Computed values

monoclinic AsBePSi (Cc, monoclinic) by diffusion Monte Carlo on cohesion (with LDA's fixed nodes, against r²SCAN) -> diffusion Monte Carlo correction to the cohesive energy -0.11 eV/atom
orthorhombic Cs2CuNbS4 (Imm2, orthorhombic) by r²SCAN -> magnetic moment per atom 0.00 μB/atom